Computed values

* ScAu6Zn5 (No. 65): r2SCAN 450 nm reflectance 72 %, 550 nm reflectance 74 %, 633 nm reflectance 74 %, 650 nm reflectance 74 %
* SrCdGa3 (No. 119): r2SCAN 450 nm reflectance 58 %, 550 nm reflectance 61 %, 633 nm reflectance 61 %, 650 nm reflectance 60 %
* ScZrFeNi (F-43m): r2SCAN 450 nm reflectance 44 %, 550 nm reflectance 50 %, 633 nm reflectance 53 %, 650 nm reflectance 54 %
* La3Ni2Sn7 (No. 65): r2SCAN 450 nm reflectance 54 %, 550 nm reflectance 54 %, 633 nm reflectance 54 %, 650 nm reflectance 54 %
* Sc2RhPd (No. 123): r2SCAN 450 nm reflectance 28 %, 550 nm reflectance 45 %, 633 nm reflectance 51 %, 650 nm reflectance 52 %
* Sc2OsZn (No. 123): r2SCAN 450 nm reflectance 46 %, 550 nm reflectance 48 %, 633 nm reflectance 48 %, 650 nm reflectance 48 %
* Rh5Pt4Ga4 (No. 87): r2SCAN 450 nm reflectance 59 %, 550 nm reflectance 61 %, 633 nm reflectance 63 %, 650 nm reflectance 64 %
* Y2MgRh4P3 (No. 115): r2SCAN 450 nm reflectance 43 %, 550 nm reflectance 45 %, 633 nm reflectance 45 %, 650 nm reflectance 46 %
* Mg2NiAuN (No. 123): r2SCAN 450 nm reflectance 57 %, 550 nm reflectance 59 %, 633 nm reflectance 59 %, 650 nm reflectance 59 %
* UBN (Cmcm): r2SCAN 450 nm reflectance 46 %, 550 nm reflectance 48 %, 633 nm reflectance 48 %, 650 nm reflectance 48 %
* Sr2Ni2In3 (C2/m): r2SCAN 450 nm reflectance 48 %, 550 nm reflectance 52 %, 633 nm reflectance 53 %, 650 nm reflectance 54 %
* Ba2In2SnBi4 (No. 12): r2SCAN+rVV10 450 nm reflectance 52 %, 550 nm reflectance 56 %, 633 nm reflectance 55 %, 650 nm reflectance 55 %
* CrP (No. 194): r2SCAN 450 nm reflectance 39 %, 550 nm reflectance 43 %, 633 nm reflectance 43 %, 650 nm reflectance 43 %
* CsCl-type LaHg (No. 221): r2SCAN 450 nm reflectance 52 %, 550 nm reflectance 70 %, 633 nm reflectance 62 %, 650 nm reflectance 61 %
* MgRh4Zn2Ga (No. 123): r2SCAN 450 nm reflectance 50 %, 550 nm reflectance 49 %, 633 nm reflectance 48 %, 650 nm reflectance 48 %
* Ca4NiZn3 (Pmm2): r2SCAN 450 nm reflectance 59 %, 550 nm reflectance 66 %, 633 nm reflectance 67 %, 650 nm reflectance 67 %